| crystal | system | functional | remark | lower bound on log10 of the oxidized Ru:SiO₂ uptake-rate ratio at 250 °C | lower bound on log10 of the oxidized Ru:SiO₂ uptake-rate ratio at 350 °C | log10 of the oxidized-Ru/SiO₂ uptake rate ratio, upper limit, at 250 °C | log10 of the oxidized-Ru/SiO₂ uptake rate ratio, upper limit, at 350 °C |
|---|---|---|---|---|---|---|---|
| disordered RuO2 layer on Ru(0001), with 3.8 OH per nm² (a model of ruthenium's native oxide) versus amorphous SiO2 with 4.1 OH per nm² | initial uptake of tricarbonyl(trimethylenemethane)ruthenium after the inhibitor aniline (100 Pa; a full layer wherever it stays), precursor at 10 Pa | transition-state theory on rev-vdW-DF2//r²SCAN+rVV10 (no better than guessing on published processes) | this method missed its lab check on sticking probabilities; first steps on ideal surfaces, not a film's selectivity; one patch of a glass that a learned potential made; the limits are for a further step that takes 1 s or no time; the reference surface relaxed to a lower form; the slab has a lower form; this approach missed its lab check on selectivity; uptake on oxidised Ru may be too low | -29.5 | -24.6 | -27.1 | -20.6 |